Relaxed structures from a DFT study of 4H-SiC (P63mc) with In on 0.781% of the C sites (3.8×10²⁰ cm⁻³); periodic array of neutral dopants, site beside 4 Si (hexagonal), at the undoped r2SCAN lattice

They can include metastable forms, forms that only their symmetry keeps from distorting, and reference structures, such as a clean host or a free molecule. Many lattices were held, and may come from another functional.

A doped cell (127 C, 1 In and 128 Si atoms, net moment 1 μB), relaxed in r2SCAN on the undoped crystal's lattice:
256
Lattice="12.3113 0 0 -6.1556 10.6619 0 0 0 20.1545" pbc="T T T"
Si 0.005 0.003 0.015
Si 3.086 0 0.023
Si 6.148 0 0.023
Si 9.228 0.003 0.015
Si -1.539 2.668 0.01
Si 1.542 2.673 0.023
Si 4.617 2.665 0.014
Si 7.691 2.673 0.023
Si -3.077 5.331 0.003
Si 0 5.331 0.003
Si 3.074 5.324 0.023
Si 6.16 5.324 0.023
Si -4.615 7.995 0.01
Si -1.539 7.996 0.003
Si 1.537 7.995 0.01
Si 4.617 7.991 0.015
C 0.001 0.001 1.898
C 9.232 0.001 1.898
C -1.539 2.668 1.894
C 1.538 2.671 1.903
C 4.617 2.665 1.897
C 7.695 2.671 1.903
C -3.077 5.332 1.89
C -0.001 5.332 1.89
C 3.073 5.329 1.903
C 6.16 5.329 1.903
C -4.615 7.995 1.894
C -1.539 7.995 1.89
C 1.537 7.995 1.894
C 4.617 7.995 1.898
C -3.074 10.659 1.903
C -0.004 10.659 1.903
Si -0.001 1.778 2.525
Si 3.078 1.777 2.526
Si 6.155 1.777 2.526
Si 9.234 1.778 2.525
Si -1.539 4.444 2.522
Si 1.535 4.445 2.529
Si 4.617 4.442 2.526
Si 7.699 4.445 2.529
Si -3.076 7.107 2.522
Si -0.002 7.107 2.522
Si 3.076 7.108 2.525
Si 6.157 7.108 2.525
Si -4.616 9.772 2.525
Si -1.539 9.768 2.529
Si 1.538 9.772 2.525
Si 4.617 9.773 2.523
C -0.001 1.778 4.413
C 3.078 1.777 4.415
C 6.156 1.777 4.415
C 9.234 1.778 4.413
C -1.539 4.444 4.414
C 1.535 4.445 4.415
C 4.617 4.442 4.415
C 7.698 4.445 4.415
C -3.076 7.107 4.414
C -0.002 7.107 4.414
C 3.076 7.108 4.413
C 6.157 7.108 4.413
C -4.616 9.772 4.413
C -1.539 9.769 4.415
C 1.538 9.772 4.413
C 4.617 9.773 4.412
Si 0.001 0 5.031
Si 9.233 0 5.031
Si -1.539 2.668 5.034
Si 1.538 2.669 5.033
Si 4.617 2.665 5.037
Si 7.696 2.669 5.033
Si -3.076 5.332 5.04
Si -0.002 5.332 5.04
Si 3.075 5.331 5.033
Si 6.159 5.331 5.033
Si -4.614 7.995 5.034
Si -1.539 7.995 5.04
Si 1.537 7.995 5.034
Si 4.617 7.996 5.031
Si -3.076 10.659 5.033
Si -0.002 10.659 5.033
C 0.003 0.002 6.913
C 9.231 0.002 6.913
C -1.539 2.67 6.918
C 1.538 2.671 6.914
C 4.617 2.665 6.921
C 7.695 2.671 6.914
C -3.077 5.332 6.926
C -0.001 5.332 6.926
C 3.073 5.329 6.914
C 6.161 5.329 6.914
C -4.613 7.994 6.918
C -1.539 7.995 6.926
C 1.535 7.994 6.918
C 4.617 7.993 6.913
C -3.073 10.659 6.914
C -0.005 10.659 6.914
Si 1.55 0.895 7.53
Si 4.617 0.888 7.548
Si 7.683 0.895 7.53
Si 10.772 0.893 7.536
Si 3.078 3.554 7.548
Si 6.156 3.554 7.548
Si 4.617 6.206 7.53
Si 3.074 8.883 7.536
Si 6.159 8.883 7.536
Si 0 3.554 7.553
Si 9.234 3.554 7.553
Si -1.539 6.219 7.558
Si 1.539 6.219 7.553
Si 7.695 6.219 7.553
Si -3.078 8.885 7.553
Si 0 8.885 7.553
C 1.564 0.903 9.403
C 4.617 0.89 9.44
C 7.669 0.903 9.403
C 10.772 0.894 9.421
C 0 3.554 9.449
C 3.079 3.553 9.44
C 6.155 3.553 9.44
C 9.233 3.554 9.449
C 1.539 6.219 9.449
C 4.617 6.19 9.403
C 7.694 6.219 9.449
C -3.078 8.885 9.449
C 0 8.885 9.449
C 3.073 8.882 9.421
C 6.16 8.882 9.421
C -1.539 6.219 9.453
Si 0.033 0.019 10
Si 9.201 0.019 10
Si 4.617 7.959 10
Si 3.081 0.005 10.062
Si 6.152 0.005 10.062
Si 1.545 2.666 10.062
Si 4.617 2.665 10.066
Si 7.689 2.666 10.062
Si 10.772 2.661 10.069
Si 0.001 5.33 10.075
Si 3.08 5.326 10.062
Si 6.153 5.326 10.062
Si 9.232 5.33 10.075
Si -1.539 7.998 10.075
Si 1.542 7.998 10.069
Si 7.691 7.998 10.069
C 0.06 0.034 11.849
C 9.174 0.034 11.849
C 4.617 7.928 11.849
C 3.082 0.005 11.953
C 6.151 0.005 11.953
C 1.545 2.667 11.953
C 4.617 2.665 11.957
C 7.688 2.667 11.953
C 10.772 2.659 11.968
C 0.001 5.33 11.966
C 3.08 5.325 11.953
C 6.154 5.325 11.953
C 9.232 5.33 11.966
C -1.539 7.998 11.966
C 1.544 8 11.968
C 7.689 8 11.968
Si 4.617 9.773 12.179
Si 0.012 1.773 12.58
Si 3.081 1.779 12.59
Si 6.153 1.779 12.59
Si 9.222 1.773 12.58
Si -1.539 4.44 12.597
Si 1.543 4.44 12.59
Si 4.617 4.439 12.59
Si 7.691 4.44 12.59
Si -3.08 7.109 12.597
Si 0.002 7.109 12.597
Si 3.087 7.099 12.58
Si 6.147 7.099 12.58
Si -4.614 9.786 12.58
Si -1.539 9.778 12.59
Si 1.536 9.786 12.58
C 0.044 1.848 14.488
C 3.085 1.781 14.492
C 6.148 1.781 14.492
C 9.19 1.848 14.488
C -1.539 4.443 14.494
C 1.537 4.443 14.489
C 4.617 4.434 14.492
C 7.696 4.443 14.489
C 3.038 7.034 14.488
C 6.195 7.034 14.488
C -3.077 7.107 14.494
C -0.001 7.107 14.494
C -4.533 9.776 14.488
C -1.539 9.772 14.489
C 1.455 9.776 14.488
In 4.617 9.773 14.453
Si 3.119 0.006 15.124
Si 6.114 0.006 15.124
Si -1.539 2.668 15.119
Si 1.565 2.698 15.124
Si 4.617 2.665 15.122
Si 7.669 2.698 15.124
Si -3.078 5.331 15.116
Si 0 5.331 15.116
Si 3.062 5.292 15.124
Si 6.171 5.292 15.124
Si -4.615 7.995 15.119
Si -1.539 7.996 15.116
Si 1.537 7.995 15.119
Si 0.31 0.179 15.281
Si 8.924 0.179 15.281
Si 4.617 7.639 15.281
C 3.085 0.005 17.02
C 6.148 0.005 17.02
C -1.539 2.663 17.009
C 1.547 2.669 17.02
C 4.617 2.665 17.016
C 7.686 2.669 17.02
C -3.079 5.33 17.007
C 0.001 5.33 17.007
C 3.079 5.322 17.02
C 6.155 5.322 17.02
C -4.619 7.997 17.009
C -1.539 7.997 17.007
C 1.541 7.997 17.009
C 0.05 0.029 17.119
C 9.184 0.029 17.119
C 4.617 7.939 17.119
Si 0.003 3.555 17.643
Si 9.231 3.555 17.643
Si -1.539 6.219 17.637
Si 1.54 6.217 17.643
Si 7.694 6.217 17.643
Si -3.076 8.887 17.643
Si -0.002 8.887 17.643
Si 1.574 0.909 17.706
Si 4.617 0.89 17.655
Si 7.66 0.909 17.706
Si 10.772 0.898 17.665
Si 3.079 3.553 17.655
Si 6.154 3.553 17.655
Si 4.617 6.179 17.706
Si 3.069 8.88 17.665
Si 6.164 8.88 17.665
C 4.617 0.89 19.547
C 0.002 3.553 19.538
C 3.079 3.553 19.547
C 6.155 3.553 19.547
C 9.232 3.553 19.538
C -1.539 6.219 19.531
C 1.541 6.219 19.538
C 7.693 6.219 19.538
C -3.078 8.887 19.538
C 0 8.887 19.538
C 1.559 0.9 19.58
C 7.674 0.9 19.58
C 10.772 0.891 19.552
C 4.617 6.196 19.58
C 3.076 8.884 19.552
C 6.158 8.884 19.552

A doped cell (127 C, 1 In and 128 Si atoms, net moment 1 μB), relaxed in r2SCAN on the undoped crystal's lattice:
256
Lattice="12.3113 0 0 -6.1556 10.6619 0 0 0 20.1545" pbc="T T T"
Si 0 0 0.005
Si 3.079 0.001 0.004
Si 6.156 0.001 0.007
Si 9.232 0.001 0.004
Si -1.54 2.666 0.004
Si 1.54 2.666 0.004
Si 4.62 2.667 0.01
Si 7.692 2.667 0.01
Si 0 5.333 0.002
Si 3.079 5.33 0.007
Si 6.156 5.328 0.01
Si 9.233 5.33 0.007
Si -4.617 7.995 0.004
Si -1.537 7.996 0.002
Si 1.537 7.996 0.002
Si 4.617 7.995 0.004
C 0 0 1.886
C 3.079 0 1.887
C 6.156 0 1.889
C 9.232 0 1.887
C -1.54 2.667 1.887
C 1.54 2.667 1.887
C 4.618 2.666 1.893
C 7.693 2.666 1.893
C -3.078 5.331 1.889
C 0 5.333 1.885
C 3.078 5.331 1.889
C 6.156 5.329 1.893
C -4.616 7.995 1.887
C -1.537 7.995 1.885
C 1.537 7.995 1.885
C 4.616 7.995 1.887
Si 0 1.778 2.512
Si 3.079 1.778 2.516
Si 6.156 1.777 2.522
Si 9.232 1.778 2.516
Si -1.538 4.446 2.514
Si 1.538 4.446 2.514
Si 4.616 4.443 2.522
Si 7.695 4.443 2.522
Si -3.075 7.107 2.514
Si 0 7.108 2.518
Si 3.075 7.107 2.514
Si 6.156 7.107 2.516
Si -4.616 9.773 2.512
Si -1.536 9.771 2.514
Si 1.536 9.771 2.514
Si 4.616 9.773 2.512
C 0 1.779 4.4
C 3.079 1.778 4.405
C 6.156 1.776 4.413
C 9.232 1.778 4.405
C -1.538 4.449 4.401
C 1.538 4.449 4.401
C 4.616 4.443 4.413
C 7.695 4.443 4.413
C -3.072 7.105 4.401
C 0 7.108 4.41
C 3.072 7.105 4.401
C 6.156 7.106 4.405
C -4.615 9.772 4.4
C -1.533 9.769 4.401
C 1.533 9.769 4.401
C 4.615 9.772 4.4
Si 0 0 5.014
Si -1.538 2.675 5.013
Si 1.538 2.675 5.013
Si 4.616 2.665 5.035
Si 7.695 2.665 5.035
Si -3.076 5.332 5.032
Si 0 5.333 5.032
Si 3.076 5.332 5.032
Si 6.156 5.331 5.035
Si -4.608 7.992 5.013
Si -1.537 7.995 5.032
Si 1.537 7.995 5.032
Si 4.608 7.992 5.013
Si -3.07 10.657 5.013
Si 0 10.66 5.032
Si 3.07 10.657 5.013
C 0 0 6.903
C -1.54 2.685 6.888
C 1.54 2.685 6.888
C 4.617 2.666 6.922
C 7.694 2.666 6.922
C -3.076 5.332 6.92
C 0 5.333 6.922
C 3.076 5.332 6.92
C 6.156 5.331 6.922
C -4.6 7.986 6.888
C -1.537 7.995 6.922
C 1.537 7.995 6.922
C 4.6 7.986 6.888
C -3.06 10.653 6.888
C 0 10.66 6.92
C 3.06 10.653 6.888
Si 1.578 0.911 7.478
Si 4.619 0.887 7.548
Si 7.692 0.887 7.548
Si 10.733 0.911 7.478
Si 0 3.554 7.54
Si 3.078 3.557 7.548
Si 9.233 3.557 7.548
Si 4.615 6.218 7.548
Si 7.697 6.218 7.548
Si 6.156 8.84 7.478
Si -3.078 8.885 7.54
Si 3.078 8.885 7.54
Si 6.156 3.554 7.556
Si -1.539 6.22 7.554
Si 1.539 6.22 7.554
Si 0 8.885 7.554
C 1.599 0.923 9.334
C 10.712 0.923 9.334
C 6.156 8.815 9.334
C 4.62 0.888 9.445
C 7.691 0.888 9.445
C 0 3.552 9.443
C 3.079 3.557 9.445
C 9.233 3.557 9.445
C 4.614 6.217 9.445
C 7.697 6.217 9.445
C -3.079 8.886 9.443
C 3.079 8.886 9.443
C 6.156 3.554 9.452
C -1.539 6.22 9.451
C 1.539 6.22 9.451
C 0 8.885 9.451
Si 0 0 9.649
Si 3.079 0.001 10.06
Si 6.156 0.001 10.071
Si 9.232 0.001 10.06
Si -1.54 2.666 10.06
Si 1.54 2.666 10.06
Si 4.615 2.664 10.074
Si 7.697 2.664 10.074
Si 0 5.331 10.075
Si 3.079 5.33 10.071
Si 6.156 5.333 10.074
Si 9.232 5.33 10.071
Si -4.617 7.995 10.06
Si -1.539 7.996 10.075
Si 1.539 7.996 10.075
Si 4.617 7.995 10.06
In 0 0 11.905
C 3.159 0.007 11.964
C 6.156 0.005 11.96
C 9.152 0.007 11.964
C 1.586 2.733 11.964
C 4.618 2.666 11.968
C 7.693 2.666 11.968
C 10.725 2.733 11.964
C 0 5.335 11.969
C 3.082 5.328 11.96
C 6.156 5.33 11.968
C 9.229 5.328 11.96
C 4.582 7.922 11.964
C 7.729 7.922 11.964
C -1.535 7.994 11.969
C 1.535 7.994 11.969
Si 3.084 1.78 12.614
Si 6.156 1.779 12.598
Si 9.227 1.78 12.614
Si 4.618 4.442 12.598
Si 7.693 4.442 12.598
Si -1.562 4.476 12.6
Si 1.562 4.476 12.6
Si -3.06 7.071 12.6
Si 0 7.108 12.599
Si 3.06 7.071 12.6
Si 6.156 7.101 12.614
Si -1.498 9.777 12.6
Si 1.498 9.777 12.6
Si 0 2.128 12.754
Si -4.313 9.598 12.754
Si 4.313 9.598 12.754
C 3.073 1.774 14.513
C 6.156 1.777 14.497
C 9.238 1.774 14.513
C -1.544 4.45 14.5
C 1.544 4.45 14.5
C 4.617 4.442 14.497
C 7.694 4.442 14.497
C -3.074 7.1 14.5
C 0 7.108 14.496
C 3.074 7.1 14.5
C 6.156 7.114 14.513
C -1.53 9.774 14.5
C 1.53 9.774 14.5
C 0 1.842 14.597
C -4.561 9.741 14.597
C 4.561 9.741 14.597
Si 0 0 15.106
Si 6.156 0.003 15.129
Si 4.618 2.666 15.125
Si 7.693 2.666 15.125
Si 0 5.333 15.123
Si 3.081 5.329 15.129
Si 6.156 5.33 15.125
Si 9.23 5.329 15.129
Si -1.537 7.995 15.123
Si 1.537 7.995 15.123
Si 3.105 0.002 15.169
Si 9.206 0.002 15.169
Si 1.554 2.688 15.169
Si 10.757 2.688 15.169
Si 4.605 7.971 15.169
Si 7.707 7.971 15.169
C 0 0 17.008
C 3.09 0.006 17.041
C 6.156 0.003 17.017
C 9.221 0.006 17.041
C 1.551 2.673 17.041
C 4.619 2.667 17.015
C 7.692 2.667 17.015
C 10.761 2.673 17.041
C 0 5.331 17.011
C 3.081 5.329 17.017
C 6.156 5.328 17.015
C 9.231 5.329 17.017
C -1.539 7.996 17.011
C 1.539 7.996 17.011
C 4.616 7.983 17.041
C 7.695 7.983 17.041
Si 6.156 3.554 17.644
Si -1.54 6.219 17.642
Si 1.54 6.219 17.642
Si 0 8.886 17.642
Si 1.54 0.889 17.65
Si 4.623 0.894 17.657
Si 7.688 0.894 17.657
Si 10.772 0.889 17.65
Si 0 3.557 17.652
Si 3.086 3.556 17.657
Si 9.225 3.556 17.657
Si 4.619 6.211 17.657
Si 7.693 6.211 17.657
Si -3.075 8.883 17.652
Si 3.075 8.883 17.652
Si 6.156 8.884 17.65
C 1.538 0.888 19.54
C 4.62 0.892 19.544
C 7.691 0.892 19.544
C 10.773 0.888 19.54
C 0 3.556 19.54
C 3.083 3.555 19.544
C 6.156 3.554 19.537
C 9.229 3.555 19.544
C -1.54 6.219 19.533
C 1.54 6.219 19.533
C 4.618 6.215 19.544
C 7.693 6.215 19.544
C -3.076 8.884 19.54
C 0 8.886 19.533
C 3.076 8.884 19.54
C 6.156 8.885 19.54
